Simulation summary

monoclinic PdGeS<sub>3</sub> in C2/m, chlorine on the sulfur site, lattice site 4i, frac. coords [0.13, 0, 0.97] by HSE06 (remark: further charges may be stable) → (+/−) level relative to the valence band maximum 1.86 eV, (+/−) level's depth below the conduction band minimum 0.37 eV
ThNF in R-3m, interstitial Th by DD-RSH-CAM (remark: further charges may be stable) → (4+/3+) level relative to the valence band maximum 1.77 eV, (4+/3+) level's depth below the conduction band minimum 2.16 eV, (3+/2+) level relative to the valence band maximum 1.81 eV, (3+/2+) level's depth below the conduction band minimum 2.13 eV, (2+/+) level relative to the valence band maximum 2.63 eV, (2+/+) level's depth below the conduction band minimum 1.30 eV
wurtzite AlN in P63mc, Ge on Al's site next to Ti on Al's site by HSE06 → (2+/+) level relative to the valence band maximum 2.90 eV, (2+/+) level's depth below the conduction band minimum 2.70 eV, (+/−) level relative to the valence band maximum 4.41 eV, (+/−) level's depth below the conduction band minimum 1.18 eV, (−/2−) level relative to the valence band maximum 5.52 eV, (−/2−) level's depth below the conduction band minimum 0.08 eV
SrMg2S3 in P-3m1, interstitial Mg by r2SCAN with HSE06 band edges (remark: further charges may be stable) → (2+/+) level relative to the valence band maximum 3.42 eV, (2+/+) level's depth below the conduction band minimum 0.12 eV, (+/0) level relative to the valence band maximum 3.50 eV, (+/0) level's depth below the conduction band minimum 0.03 eV
B4 ZnO, magnesium–silver defect pair (Mg<sub>Zn</sub>–Ag<sub>Zn</sub>) by r2SCAN → (+/0) level relative to the valence band maximum -0.13 eV, (0/−) level relative to the valence band maximum 0.48 eV
tetragonal Sr<sub>2</sub>ZnMoO<sub>6</sub>, lanthanum on the strontium site by r2SCAN with HSE06 band edges (remark: further charges may be stable) → (+/0) level relative to the valence band maximum 3.03 eV, (+/0) level's depth below the conduction band minimum 0.62 eV
Ag2GaBS4 in I-4, Ag vacancy, site 2c at 0 0.5 0.25 by DD-RSH-CAM → (0/−) level relative to the valence band maximum 0.14 eV, (0/−) level's depth below the conduction band minimum 3.09 eV
bixbyite In<sub>2</sub>O<sub>3</sub>, sulfur on the oxygen site by HSE06 (remark: the host may rearrange around S_O(+6); S_O(+6) may not be converged; the host may rearrange around S_O(+4); S_O(+4) may not be converged) → (6+/4+) level relative to the valence band maximum 0.69 eV, (6+/4+) level's depth below the conduction band minimum 1.91 eV
tetragonal RbNaS in P4/nmm, fluorine on the sulfur site by HSE06 → (+/0) level relative to the valence band maximum 2.88 eV, (+/0) level's depth below the conduction band minimum 0.59 eV
Hf2N2Se in P63/mmc, Tb on Hf's site by r2SCAN with HSE06 band edges (remark: 4f levels left out) → (0/−) level relative to the valence band maximum 0.01 eV, (0/−) level's depth below the conduction band minimum 1.46 eV
orthorhombic SiAs<sub>2</sub> in Pbam, tellurium on the arsenic site, Wyckoff site 4h, x = 0.1, y = 0.61, z = 0.5 by r2SCAN+rVV10 with HSE06 band edges (remark: further charges may be stable) → (+/0) level relative to the valence band maximum 1.02 eV, (+/0) level's depth below the conduction band minimum 0.48 eV
tetragonal BiIn<sub>2</sub>Se<sub>4</sub> in P4/nnc, iodine on the selenium site by DD-RSH-CAM → (+/−) level relative to the valence band maximum 2.07 eV, (+/−) level's depth below the conduction band minimum 0.45 eV
cubic Cd<sub>4</sub>Te<sub>3</sub>Se in P-43m, lithium on the cadmium site by HSE06 → (0/−) level relative to the valence band maximum 0.08 eV, (0/−) level's depth below the conduction band minimum 1.36 eV
orthorhombic Si<sub>2</sub>N<sub>2</sub>O in Cmc2<sub>1</sub>, oxygen divacancy (V<sub>O</sub>–V<sub>O</sub>) by HSE06 (remark: v_O–v_O(+4) may not be converged) → (4+/2+) level relative to the valence band maximum 0.40 eV, (4+/2+) level's depth below the conduction band minimum 6.21 eV
trigonal CsNO<sub>2</sub> in P3<sub>1</sub>21, oxygen monovacancy by r2SCAN with HSE06 band edges → (+/0) level relative to the valence band maximum 1.65 eV, (+/0) level's depth below the conduction band minimum 2.64 eV
cubic ZnTe, tantalum on the zinc site by r2SCAN+rVV10 with HSE06 band edges → (2+/+) level relative to the valence band maximum 0.22 eV, (2+/+) level's depth below the conduction band minimum 2.10 eV, (+/0) level relative to the valence band maximum 1.65 eV, (+/0) level's depth below the conduction band minimum 0.67 eV